Simulation summary

VBaKO₄ (Pnma) by r²SCAN -> energy above hull 0.0 meV/atom, cohesive energy 5.58 eV/atom, density 4.07 g/cm³